Computed values

formula, case, functional, remark, result
gaseous SiI4, -, PBE0-D3(BJ), -, dipole moment 0.00 D; HOMO energy -7.71 eV; calculated HOMO-LUMO gap 5.07 eV; zero-point energy 10.8 kJ/mol; standard entropy at 298 K 401 J/(mol K)
"NH3 on bare NiSi(010), Miller indices referred to the Pnma cell with b as the short axis", "adsorbed as the whole molecule, 0.89 per square nanometre", r2SCAN+rVV10, "the thin slab distorts; the surface is metastable, as it has a lower form", deformation energy of the surface 0.04 eV; deformation energy of the adsorbate 0.02 eV; interaction energy of the deformed adsorbate and surface -1.37 eV; nonlocal dispersion term of the adsorption energy -0.17 eV; zero-point energy change on adsorption 0.12 eV; highest harmonic wavenumber of the adsorbate 3501 cm-1